Simulation summary

Within GGA-PBEsol, Ge at the P position (site 3 of 3) in In7P6As (Imm2) (substituted fraction x = 1/12) is found to have a calculated energy gap between occupied and unoccupied states of 0.000 eV.